DFT results

Compound  Method  Minimum interfacial distance [Å]  Interface dipole [eV]
Fm-3m Ag(110) on P21/c NdCuS2(001)  r2SCAN+rVV10  2.42  -0.0844
film of Sr3As4(110) on Si(100), lattice match 2  r2SCAN+rVV10  2.41  -1.43
film of NdGa2(10-12) on CrN(100)  r2SCAN+rVV10  1.97  0.669
film of LaZn(110) on AlP(110)  r2SCAN+rVV10  2.63  -1.27
film of In(101) on Bi2O2Se(112)  r2SCAN+rVV10  2.33  0.236
film of Pd(100) on AlInAs2(001) [zincblende (100)]  r2SCAN+rVV10  2.41  1.08
film of Hf(10-11) on Cu2ZnSiTe4(103)  r2SCAN+rVV10  2.67  -0.392
P63/mmc CuAlO2(10-10) on P-4m2 Si3Ge(110) [diamond structure (100)]  r2SCAN+rVV10  1.70  -0.153
film of Al(111) on BaCu2Se2(001)  r2SCAN+rVV10  2.38  -1.10
film of Mo2C(101) on PbZrO3(011)  r2SCAN+rVV10  1.95  -0.0860
film of Ti2AlN(0001) on Ba3P4(010)  r2SCAN+rVV10  2.43  1.97
film of Al(100) on LaLuO3(100)  r2SCAN+rVV10  1.79  1.59
film of Pd2B(110) on hexagonal CdSe(10-10)  r2SCAN+rVV10  2.48  -0.691
film of Cu(110) on tetragonal HfO2(101), lattice match 3  r2SCAN+rVV10  2.02  0.592
film of PtIn2(111) on TiS2(0001)  r2SCAN+rVV10  2.53  -1.65
film of HfB2(0001) on BaNiO3(10-10)  r2SCAN+rVV10  1.97  2.25
Fm-3m Al(100) on I-42d ZnGeP2(110), fit 2  r2SCAN+rVV10  2.41  -0.540
film of Mo2GaC(0001) on WS2(0001)  r2SCAN+rVV10  2.42  0.323
film of Gd2BiO2(001) on ZnSe(100), lattice match 2  r2SCAN+rVV10  3.16  -2.26
film of TaAs2(10-1) on ScPtSb(110)  r2SCAN+rVV10  2.48  1.03
film of ScAs(100) on BaO2(001), lattice match 2  r2SCAN+rVV10  1.80  -0.184
film of Cu3Sn(001) on ZnSe(100)  r2SCAN+rVV10  2.43  -0.242
film of δ-NbN(100) on HgCdTe2(001) [zincblende (100)]  r2SCAN+rVV10  2.85  -0.954
film of Pt3Si(10-1) on FeAs2(010)  r2SCAN+rVV10  2.39  0.309